DFT results

We ran r2SCAN on a (001)-oriented GaLiS4Zn2 surface (space group No. 121) and found that its surface energy is 0.7 J/m2.